formula	symmetry	case	theory	remark	result
post-reaction complex of the abstraction RuCl2(CO)3 + SiCl3 → RuCl(CO)3 + SiCl4 in the gas phase	-	multiplicity: doublet	r²SCAN-D4//ωB97X-D3(BJ)	not checked against measurements	H − H(separated reactants) at 298 K -157.6 kJ/mol
LiF (100) surface	-	ligand transfer F* + HI → I* + HF, which hands I to a top Li atom (originally bonded to 5 F), periodic surface cell, 1.18 nm² in area	r²SCAN+rVV10	this method missed its lab check on barriers; a higher saddle may lie on the way; no saddle was found; the ligand ends on another atom	maximum energy climb along the path through desorption, from any state to a later one 0.74 eV
Mo(100) with subsurface interstitial C	-	C areal density 1.3 nm⁻², energetically preferred site in the top 2.15 Å of the solid	rev-vdW-DF2	-	lowest of three vibrational eigenfrequencies with only the C atom free to move 528 cm⁻¹; wavenumber ν̃ of the second highest of three localised carbon vibrations in a static lattice 529 cm⁻¹; wavenumber ν̃ of the highest of three localised carbon vibrations in a static lattice 802 cm⁻¹
Cu	Fm-3m	solute Sb on the (111) surface, unreconstructed, with the B step (close-packed, with a triangular microfacet), on the vicinal (332) surface with terraces 11.7 Å wide, one Sb per 7.6 Å of step, with Sb in place of a step-edge Cu atom	DFT-PBEsol	converged only to about 0.04 eV	WF shift vs. the pristine surface 0.04 eV
Ti on Hf's site near the interface of monoclinic HfO2(001) on amorphous SiO2	-	0.8 Å into the monoclinic HfO2 layer from interface 2, 7-fold coordinated by O	DFT-r2SCAN	one site in one model; a lower electronic state wasn't relaxed; the same calculation in HSE06 missed its lab check	effective correlation energy U_eff at charge state -1 1.37 eV
m-hafnium dioxide	-	complex formed by a barium dopant on a hafnium site and a sulfur dopant on an oxygen site, charge +1, spin 1/2, on the O site with 3 Hf at a mean 2.08 Å, about C1 symmetry, nucleus: Hf with 7 O at 2.09 to 2.27 Å and 1 S at 2.54 Å, 2.54 Å from the atom with the most spin	DFT-HSE06	this charge is never the stable one; the isotropic part lacks core polarization	isotropic hyperfine coupling constant of ¹⁷⁷Hf -6.48 MHz; axial part (A∥ − A_iso)/2 of the ¹⁷⁷Hf hyperfine tensor 0.34 MHz
attack of HF(aq) that breaks the Si–N bond of Si(NH2)2(OH)-NHSiH3 (a cluster representing silicon nitride)	-	no additional explicit waters, 1 M etchant, associative alternative to the lowest path found	ωB97M-V/SMD//B3LYP-D4	this method missed its lab check; ωB97M-V's Si-N barriers are far below those from measured etch rates	Gibbs free energy barrier at 25 °C (largest rise from the reactants or any preceding minimum) 120.8 kJ/mol
zeta-niobia	-	tin dopant on a niobium site	DFT-r2SCAN	-	displacement of Sn from the lattice site in charge state +1 0.16 Å
(101) surface of α-cristobalite SiO2 with 4.9 Q³ silanols per nm²	-	reaction O-AlMeCl* + H2O → O-AlMe(OH)* + HCl (co-reactant's ligand exchange; following O-H* + AlMe2Cl → O-AlMeCl* + CH4; the grafted Al is bonded to one O and one OH of the surface), simulation box cross-sectional area: 1.63 nm2	transition-state theory on HSE06-D3(BJ)//r²SCAN+rVV10 with a ωB97M-V cluster correction	r2SCAN+rVV10 missed its lab check on barriers; a higher saddle may lie on the way	log10 of the reaction rate per free site (s⁻¹) from the gas phase at 1 Torr and 300 °C -1.0; log10 of the reaction rate per free site (s⁻¹) from the gas phase at 1 Torr and 400 °C -0.6; common logarithm of the rate coefficient in s⁻¹ for reaction from the adsorbed state at T = 100 °C -5.5; common logarithm of the rate coefficient in s⁻¹ for reaction from the adsorbed state at T = 200 °C -1.7; common logarithm of the rate coefficient in s⁻¹ for reaction from the adsorbed state at T = 300 °C 0.8; common logarithm of the rate coefficient in s⁻¹ for reaction from the adsorbed state at T = 400 °C 2.5
amorphous In-Zn oxide (In:Zn = 1:1)	-	O atom (bonded to 2 In and 2 Zn; 2.89 Å from the defect) at an O vacancy (charge 0; the missing O was bonded to 1 In and 2 Zn; nearest metals Zn at 1.4 Å, Zn at 1.7 Å, In at 1.9 Å, Zn at 3.4 Å and Zn at 3.5 Å)	LAK on r²SCAN geometries	such values missed their lab check; a learned potential made the glass; the sign means little, as η is near 1	¹⁷O quadrupolar coupling constant C_Q 1.02 MHz
a-In-Ga-O (cation ratio In:Ga = 1:5)	-	Ga atom (bonded to 4 O; 3.72 Å from the defect) at interstitial H (charge +1; as a hydroxyl; nearest metals Ga at 2.4 Å, Ga at 2.6 Å, Ga at 2.7 Å, In at 2.8 Å and In at 2.9 Å)	DFT-r2SCAN	such values missed their lab check; a learned potential made the glass	⁷¹Ga C_Q 32.7 MHz; EFG asymmetry parameter η 0.47
Ge(100)-(2×1), with one SH and one H on each dimer, and every SH on the same side of the row	-	etch step (*Ge)2(*GeH)Ge(SH) + H2O(g) → (*Ge)2Ge(OH)(SH) + *GeH2 (H2O breaking the Ge-Ge dimer bond), at a site where one Ge atom starts bonded to S at 2.26, Ge at 2.45, Ge at 2.46, Ge at 2.50 Å, 1.28 nm² cell	r²SCAN+rVV10	-	difference in zero-point energy between the transition state and the adsorbed state (TS minus adsorbed) -0.03 eV; zero-point energy correction to the transition-state energy, relative to the separated reactants 0.05 eV; change in zero-point energy on adsorption, before reaction 0.08 eV; zero-point energy correction to the reaction energy, from separated reactants to product -0.01 eV